DFT results

MgPSe₃(0001) (R-3)/CaF₂(111) (Fm-3m) heterointerface / r2SCAN+rVV10 with HSE06 band edges / valence band discontinuity ΔEv (positive if higher in the film): 2.81 eV / conduction band discontinuity ΔEc (positive if higher in the film): -3.68 eV